[DD-PBE0] chlorine incorporated in place of oxygen in a low-density amorphous InGaZnO4 network (mass density 5.24 g/cm³), mean over sites (remark: a learned potential made the glass; not checked against measurements): Fermi level, counted upwards from the conduction band minimum, at which the ion takes two electrons and parts into a neutral O vacancy and a distant ion (charge +1) = -0.05 eV